Computed values

CuH₄CoO₄ (space group P-1), +1.6% uniaxial strain along [100]; hybrid DFT (HSE06); maximum atom-resolved spin moment 2.631 μB
Cu₂Bi₂PNCl₂ (space group R3m), at 1.5 GPa; DFT-PBE; calculated E_gap 0.00 eV
Mg2CdZnO4 (space group P4mm); RPBE; m_e* 0.23 m0
Sc₄C₃ (space group R-3m); PET-MAD-S 1.6 (machine-learned potential); c44 75.83 GPa; Poisson's ratio from the Hill-averaged bulk and shear moduli 0.290; polycrystalline longitudinal sound velocity 7.705 km s⁻¹; transverse acoustic velocity v_T in polycrystalline form 4.191 km s⁻¹; Debye temperature (elastic) 551.0 K
La4PbSb2 (space group I-42d); DFT-PBE; V/N 33.4 Å^3/atom
Sc2InN3 (space group P-3m1), +3% biaxial strain in the (0001) plane; CHGNet 0.3.0 (machine-learned potential); E(ε) − E(0) 16.85 meV per atom; mean in-plane stress (negative in compression) 7.171 GPa
Cd3Zn3S5Se (space group P3m1); DFT-PBEsol (remark: doubtful); static dielectric constant 9.8
Ga3InO6 (space group R3); DFT-PBEsol; E_f -1.86 eV/atom